Calculations on Cs3Sr2PbBr9 (P-3m1) with r²SCAN shifted to the HSE06 gap with spin–orbit coupling yield a direct optical absorption onset E<sub>onset</sub> at 1 μm⁻¹ of 4.16 eV, a calculated offset of the absorption onset above the band gap of 0.08 eV, a direct optical absorption onset E<sub>onset</sub> at 10 μm⁻¹ of 4.22 eV, an α<sub>direct</sub> at λ = 589 nm of 0.00 per μm and an ideal solar conversion efficiency of a 0.5 micron thick PV cell without phonon-assisted absorption of 0.0 %.
With r²SCAN, we obtain for TaVMn2Fe2Ge2 (P-4m2) a Ta 5d partial density of states at the Fermi level per eV per Ta atom of 0.72, a V 3d partial density of states at the Fermi level per eV per V atom of 0.42, a Mn 3d partial density of states at the Fermi level per eV per Mn atom of 0.54, a Fe 3d partial density of states at the Fermi level per eV per Fe atom of 0.79, a Ge 4s partial density of states at the Fermi level per eV per Ge atom of 0.039 and a Ge 4p partial density of states at the Fermi level per eV per Ge atom of 0.063.
Calculations on GaSeBr (Pmn2<sub>1</sub>, no. 31) with r²SCAN+rVV10 shifted to the HSE06 gap yield an index of refraction along a at a wavelength of 589 nm of 2.39, a refractive index at 589 nm for light polarized along b of 2.32 and a refractive index at 589 nm for light polarized along c of 2.38.
Calculations on ZrVF<sub>6</sub> (Fm-3m, no. 225) with r²SCAN+U yield a C<sub>11</sub> of 221 GPa, a C<sub>12</sub> of 12.3 GPa and a C<sub>44</sub> of 13.3 GPa.
With r²SCAN, we obtain for ZrPd<sub>6</sub>Zn (P4/mmm, no. 123) a reflectivity at 450 nm of 66 %, a reflectivity at 550 nm of 61 %, a reflectivity at 633 nm of 57 % and a reflectivity at 650 nm of 56 %.
Calculations on TaVWMo<sub>3</sub> (P2<sub>1</sub>/m, no. 11) with r²SCAN yield an ε′(633 nm) of -1.6 and an imaginary relative permittivity (2nk) at 633 nm of 27.
With r²SCAN+rVV10, we obtain for Cs<sub>3</sub>LaTb<sub>2</sub>Te<sub>6</sub> (C2/m, no. 12) an effective hole mass parallel to a of 0.44 mₑ, an effective mass of holes in the b direction of 0.45 mₑ and an effective hole mass along the ab-plane normal of 2.8 mₑ.
With r²SCAN, we obtain for Sc<sub>6</sub>InAl (P4/mmm, no. 123) a volume of 22.5 Å³ per atom.